formula, space group, method, result
Ir6NiGa5, #71, PET-OMat-S (machine-learned potential), arithmetic mean of the Voigt and Reuss shear moduli 81.32 GPa; E_VRH 217.3 GPa; Hill-averaged Poisson ratio 0.336; polycrystalline longitudinal elastic wave velocity v_l 4.621 km/s; polycrystalline transverse sound velocity 2.296 km/s; elastic Debye temperature θ_D 318.3 K
Mg2Ni10AsP3, C2, PET-OMat-S (machine-learned potential), arithmetic mean of the Voigt and Reuss shear moduli 53.77 GPa; E_VRH 143.6 GPa; highest phonon frequency at q = 0 for the cell used in the calculation 436.1 1/cm; excess enthalpy over a mechanical mixture of Immm MgNi5P2 and Immm MgNi5As2 3.581 meV per atom; Hill-averaged Poisson ratio 0.335; polycrystalline longitudinal elastic wave velocity v_l 5.739 km/s
TiMoN, I41md, MACE-MPA-0 (machine-learned potential), arithmetic mean of the Voigt and Reuss shear moduli 93.04 GPa; E_VRH 246.6 GPa; C11 483.8 GPa; C12 164.3 GPa; C13 189.5 GPa; C33 224.1 GPa
Mn2FeGa, Fm-3m, MACE-MPA-0 (machine-learned potential), arithmetic mean of the Voigt and Reuss shear moduli 64.25 GPa; E_VRH 166.5 GPa; C11 165.2 GPa; C12 121.2 GPa; C44 126.9 GPa; Hill-averaged Poisson ratio 0.296
Ag4Hg2Ge2TeS3Se4, #1, PET-OMat-S+D3(BJ) (machine-learned potential), arithmetic mean of the Voigt and Reuss shear moduli 12.88 GPa; E_VRH 35.28 GPa; highest phonon frequency at q = 0 for the cell used in the calculation 352.6 1/cm; excess enthalpy over a mechanical mixture of C2 Ag2HgGeS2Se2 and C2 Ag2HgGeTe2Se2 8.632 meV per atom; Hill-averaged Poisson ratio 0.369; polycrystalline longitudinal elastic wave velocity v_l 3.159 km/s
YMoN3, #11, DFT-PBEsol, arithmetic mean of the Voigt and Reuss shear moduli 45.47 GPa; E_VRH 122.5 GPa; Hill-averaged Poisson ratio 0.347; polycrystalline longitudinal elastic wave velocity v_l 6.232 km/s; polycrystalline transverse sound velocity 3.018 km/s
Ti3WIr2, P4/mmm, PET-OMat-S (machine-learned potential), arithmetic mean of the Voigt and Reuss shear moduli 48.71 GPa; E_VRH 135.5 GPa; C11 240.8 GPa; C12 231.1 GPa; C13 143.3 GPa; C33 347.9 GPa
CaPdAl2Si, #42, PET-MAD-S 1.6 (machine-learned potential), arithmetic mean of the Voigt and Reuss shear moduli 46.18 GPa; E_VRH 117.5 GPa; Hill-averaged Poisson ratio 0.272; polycrystalline longitudinal elastic wave velocity v_l 6.002 km/s; polycrystalline transverse sound velocity 3.360 km/s; elastic Debye temperature θ_D 420.6 K
Cd5STe2Se2, #12, MACE-MPA-0 (machine-learned potential), arithmetic mean of the Voigt and Reuss shear moduli 20.98 GPa; E_VRH 54.52 GPa; highest phonon frequency at q = 0 for the cell used in the calculation 203.0 1/cm; Hill-averaged Poisson ratio 0.300; polycrystalline longitudinal elastic wave velocity v_l 3.329 km/s; polycrystalline transverse sound velocity 1.780 km/s
LN-type zinc metastannate, -, DFT-HSE06, arithmetic mean of the Voigt and Reuss shear moduli 86.13 GPa; E_VRH 225.4 GPa; C11 339.5 GPa; C12 156.1 GPa; C13 127.1 GPa; C33 278.8 GPa
BeCdSn2As4, I-4, PET-OMat-S+D3(BJ) (machine-learned potential), arithmetic mean of the Voigt and Reuss shear moduli 27.94 GPa; E_VRH 72.46 GPa; C11 81.39 GPa; C12 49.00 GPa; C13 46.39 GPa; C33 87.89 GPa
Pd2NiAu, #123, MACE-MPA-0 (machine-learned potential), arithmetic mean of the Voigt and Reuss shear moduli 48.85 GPa; E_VRH 132.7 GPa; C11 204.2 GPa; C12 107.0 GPa; C13 148.9 GPa; C33 201.3 GPa